DFT results

triclinic HgGa2S4 (P1) | PBEsol | mean electron effective mass 0.18 m_e